DFT results

- Hg2 Sn1 Te4 Zn1 in R3m: DFT (LDA) density of states within about 0.2 eV of the Fermi level 0.271 states/eV per atom
- Ni2 Si3 Ti1 in R3m, at 4.5 GPa: DFT-PBEsol density of states within about 0.2 eV of the Fermi level 0.283 states/eV per atom
- Ir1 Mn7 in Fm-3m: PBEsol+SOC (remark: doubtful) density of states within about 0.2 eV of the Fermi level 1.544 states/eV per atom, largest spin moment on one atom 0.122 μB, largest orbital moment on one atom, in size 0.004 μB
- Mg2HfGa in P4/mmm: DFT-PBEsol density of states within about 0.2 eV of the Fermi level 0.421 states/eV per atom, mean Fermi velocity 5.245 10⁵ m/s
- Al2 Pd5 U1 in I4/mmm: r2SCAN-L density of states within about 0.2 eV of the Fermi level 0.772 states/eV per atom, spin polarisation near the Fermi level 70.68 %, largest spin moment on one atom 2.351 μB
- Ir1 Pd1 Pt2 Si4 in Pm: LAK density of states within about 0.2 eV of the Fermi level 0.214 states/eV per atom
- Lu1 Ti1 Zr6 in P-6m2: DFT-HSE06 density of states within about 0.2 eV of the Fermi level 0.482 states/eV per atom
- Ag1 Au1 Br5 in C2/m, +1.6% biaxial strain in the (100) plane: vdW-DF-cx density of states within about 0.2 eV of the Fermi level 0.544 states/eV per atom